Simulation summary

| crystal | space group | system | method | remark | result |
|---|---|---|---|---|---|
| lanthanum vanadium nickel phosphide (LaVNiP2) | I-4m2 | neutral La vacancy, 25-atom supercell | HSEsol | - | N(E) within ~0.4 eV of E_F 0.255 states/eV per atom; spin polarisation of the electronic states near the Fermi level 65.36 %; cell spin magnetic moment 6.96 Bohr magnetons; largest atomic spin magnetic moment 1.560 Bohr magnetons |
| MoPt3Ni3 | P63/m | (0001) surface, 8.6 Å film | HSE06 | - | calculated band gap 0.00 eV |
| Cu2Ga2Se3Te | C2 | Zn-for-Ga substitution, 1 out of 8 | PBEsol | - | calculated largest E_g near the Fermi energy 0.225 eV; calculated highest occupied to lowest unoccupied eigenvalue gap 0.000 eV |
| TaW4Mo5 intermetallic | P4/mmm | (101) slab, slab thickness = 12.4 Å | EAM (force field) | - | surface energy γ 2.74 J m⁻² |
| LaFeCoB2 | I-4m2 | neutral Fe-on-Co antisite, 25-atom cell, from the pure elements | mBEEF | doubtful: it includes the strain energy of another functional's geometry | E_form 0.71 eV |
| SrBi2O4 | C2/m | - | r2SCAN+D3(BJ)-ATM | - | calculated largest E_g near the Fermi energy 3.136 eV; calculated highest occupied to lowest unoccupied eigenvalue gap 3.136 eV |
| zirconium titanium molybdenum oxide (ZrTiMoO6) | P1 | - | PBEsol | - | largest atomic spin magnetic moment 1.410 Bohr magnetons |
| GaAlSe3 | C2/m | - | GAM | - | orientationally averaged effective hole mass (harmonic average) 1.183 m₀ |
| Zr2Nb3Fe intermetallic | R-3m | - | PBEsol | - | a 5.519 angstrom; c-axis length 12.32 angstrom |
| Al7GeC4O4 | R3m | middle one of the dopant pairs | r²SCAN | - | shortest Ge–Ge distance 4.233 angstrom |
| Ca3Mg2Ag intermetallic | C2/m | neutral interstitial B atom, pure-element reservoirs, 36-atom supercell | HSE06 | doubtful: it includes the strain energy of another functional's geometry | E_form 1.50 eV |
| niobium palladium silicide (NbPdSi) | Pnma | Ag-for-Pd substitution, 1 out of 8 | r²SCAN | - | N(E) within ~0.4 eV of E_F 0.509 states/eV per atom |